Calculated properties

We ran r²SCAN and HSE06 on apatite-type Ba5Os3O15Cl and found that its k²_max (thickness-shear mode) is 1.8 %, its maximum e31,f of a clamped film is 0.17 C/m2 and its maximum piezoelectric energy-harvesting figure of merit (FOM) is 0.31 GPa. When CdZnS2 (cadmium zinc sulfide) (Pmc21) is calculated with DFT (r2SCAN), the k²_max (thickness-shear mode) is 2.5 %, the maximum e31,f of a clamped film is 0.36 C/m2 and the maximum piezoelectric energy-harvesting figure of merit (FOM) is 1.6 GPa. When SrCaCrNbO6 (Pc) is calculated with r²SCAN+U and HSE06, the k²_max (thickness-shear mode) is 0.4 %, the maximum e31,f of a clamped film is 0.45 C/m2 and the maximum piezoelectric energy-harvesting figure of merit (FOM) is 1.0 GPa. We ran r²SCAN+rVV10 and PBEsol+U on Tl2MnSnTe4 (thallium manganese tin telluride) (I-42m) and found that its k²_max (thickness-shear mode) is 0.1 %, its maximum e31,f of a clamped film is 0.08 C/m2 and its maximum piezoelectric energy-harvesting figure of merit (FOM) is 0.02 GPa. We ran r²SCAN+rVV10 and r²SCAN on Ba2SnS4 (barium tin sulfide) (Ama2) and found that its k²_max (thickness-shear mode) is 9.6 %, its maximum e31,f of a clamped film is 0.56 C/m2 and its maximum piezoelectric energy-harvesting figure of merit (FOM) is 3.3 GPa. When CuMg2AlSe4 (copper magnesium aluminum selenide) (I-42m) is calculated with DFT (r2SCAN), the k²_max (thickness-shear mode) is 2.1 %, the maximum e31,f of a clamped film is 0.21 C/m2 and the maximum piezoelectric energy-harvesting figure of merit (FOM) is 0.7 GPa. We ran DFT (r2SCAN) on 24R-carborundum (R3m) and found that its k²_max (thickness-shear mode) is 0.0 %, its maximum e31,f of a clamped film is 0.03 C/m2 and its maximum piezoelectric energy-harvesting figure of merit (FOM) is 0.01 GPa. When P2TeS6 (R3) is calculated with r²SCAN+rVV10 and r²SCAN, the k²_max (thickness-shear mode) is 26.1 %, the maximum e31,f of a clamped film is 1.57 C/m2 and the maximum piezoelectric energy-harvesting figure of merit (FOM) is 8.4 GPa. When CoSnO3 (cobalt metastannate) (R3c) is calculated with r²SCAN+U and PBEsol+U, the k²_max (thickness-shear mode) is 0.1 %, the maximum e31,f of a clamped film is 0.28 C/m2 and the maximum piezoelectric energy-harvesting figure of merit (FOM) is 0.67 GPa. We ran r²SCAN+rVV10 and r²SCAN on GeO2N (Pm) and found that its k²_max (thickness-shear mode) is 7.3 %, its maximum e31,f of a clamped film is 0.23 C/m2 and its maximum piezoelectric energy-harvesting figure of merit (FOM) is 1.1 GPa. We ran r²SCAN+U and HSE06 on tetragonal perovskite PbVO3 and found that its k²_max (thickness-shear mode) is 13.7 %, its maximum e31,f of a clamped film is 0.64 C/m2 and its maximum piezoelectric energy-harvesting figure of merit (FOM) is 2.6 GPa. When Cu2MgSiSe4 (Pmn21) is calculated with DFT (r2SCAN), the k²_max (thickness-shear mode) is 0.7 %, the maximum e31,f of a clamped film is 0.20 C/m2 and the maximum piezoelectric energy-harvesting figure of merit (FOM) is 0.5 GPa. We ran r²SCAN+rVV10 and r²SCAN on POF (P21) and found that its k²_max (thickness-shear mode) is 7.2 %, its maximum e31,f of a clamped film is 0.22 C/m2 and its maximum piezoelectric energy-harvesting figure of merit (FOM) is 1.2 GPa. When MnGa2S4 (manganese gallium sulfide) (I-4) is calculated with r²SCAN and HSE06, the k²_max (thickness-shear mode) is 0.9 %, the maximum e31,f of a clamped film is 0.20 C/m2 and the maximum piezoelectric energy-harvesting figure of merit (FOM) is 0.5 GPa. We ran r²SCAN and HSE06 on Ca2LaRuO6 (calcium lanthanum ruthenium oxide) (Pc) and found that its k²_max (thickness-shear mode) is 0.8 %, its maximum e31,f of a clamped film is 0.55 C/m2 and its maximum piezoelectric energy-harvesting figure of merit (FOM) is 1.5 GPa. When Ca3Al3TaSi2O14 (P321) is calculated with DFT (r2SCAN), the k²_max (thickness-shear mode) is 3.0 %, the maximum e31,f of a clamped film is 0.77 C/m2 and the maximum piezoelectric energy-harvesting figure of merit (FOM) is 4.8 GPa.